Nb4CN (space group C2/m) by MS-PBEl (remark: doubtful: it includes the strain energy of another functional's geometry) => formation energy -0.66 eV/atom
Zr3Te5Se (space group R3) by BEEF-vdW => theoretical band gap 0.00 eV